Computed values

Hf3NbAl2C2 (space group P3m1), Ge(Al) (next to 6 Al, 3 Hf and 3 Nb), 1 in 8 by r2SCAN+SOC -> density of states within about 0.4 eV of the Fermi level 0.297 states/eV per atom
θ-CuGa2 (space group P4/mmm), Si substituting for Ga, 25% Si by PBEsol -> density of states within about 0.4 eV of the Fermi level 0.265 states/eV per atom